DFT results

HISS predicts that a stack of SiO2 on Si(111) (model 2) (interface 2) (remark: one small model of the interface; the same calculation in HSE06 missed its lab check) has a VBO (VBM of Si minus VBM of amorphous SiO₂) of 4.10 eV and a conduction band offset, E_C(a-SiO₂) − E_C(Si) of 3.04 eV.

TASK gives a Si(001)/SiO₂/Al₂O₃ stack on the silicon substrate (interface 3, the second interface of SiO2 with Al2O3) (remark: one small model of the interface; the same calculation in HSE06 missed its lab check) a valence band offset, VBM of amorphous SiO₂ minus VBM of amorphous Al₂O₃ of -0.54 eV and a conduction band edge offset between amorphous SiO₂ and amorphous Al₂O₃ (positive when the SiO₂ edge is lower) of -1.84 eV.

rev-vdW-DF2 gives a MoSe₂ monolayer on a polar CuBiP₂Se₆ monolayer (2×2 on 1×1 cells, the polar layer strained to fit, the polar layer's dipole away from MoSe2, which lies on its side without the Cu) (remark: not checked against measurements) a VB offset (positive when the MoSe₂ edge lies above the polar layer's) of 0.483 eV and a MoSe₂ VBM with respect to the vacuum level below the polar layer of -5.188 eV.

DFT-r2SCAN gives a stack of pseudomorphic Si0.75Ge0.25 on Si(001) (interface 1) (remark: the same calculation in HSE06 missed its lab check) a valence band offset (VBM of Si0.75Ge0.25 less that of Si) of 0.24 eV.

r²SCAN+rVV10 gives a stack of amorphous HfO2 on monolayer WSe2 (interface 2) (remark: one small model of the interface; the same calculation in HSE06 missed its lab check) a valence band offset (VBM of monolayer WSe2 less that of amorphous HfO2) of 1.77 eV and a conduction band offset (CBM of amorphous HfO2 less that of monolayer WSe2) of 1.23 eV.

DFT-HSE06 gives a stack of SiO2 on the polar faces of 4H-SiC (model 4) (interface 1, the Si face, (0001), of 4H-SiC against SiO2) (remark: one small model of the interface; this method missed its lab check) a valence band offset (VBM of 4H-SiC less that of amorphous SiO2) of 2.53 eV and a conduction band offset (CBM of amorphous SiO2 less that of 4H-SiC) of 1.81 eV.

DFT-HSE06 gives a stack of amorphous SiO2 on rutile SnO2(101) (interface 2) (remark: one small model of the interface; this method missed its lab check) a valence band offset (VBM of rutile SnO2 less that of amorphous SiO2) of 0.35 eV and a conduction band offset (CBM of amorphous SiO2 less that of rutile SnO2) of 4.26 eV.

TASK predicts that a stack of HfSiO4 on Si(001) (interface 1, the upper (001) face of Si against HfSiO4) (remark: one small model of the interface; the same calculation in HSE06 missed its lab check) has a VBO (VBM of Si minus VBM of amorphous HfSiO₄) of 2.50 eV and a conduction band offset, E_C(a-HfSiO₄) − E_C(Si) of 2.21 eV.